First-principles data

According to r²SCAN, a neutral Sc vacancy (4-fold site) in Sc6RuCo (I4/mmm) (32-atom cell) has a density of states within about 0.4 eV of the Fermi level of 0.803 states/eV per atom, a spin polarisation near the Fermi level of 37.04 % and a largest spin moment on one atom of 1.218 μB.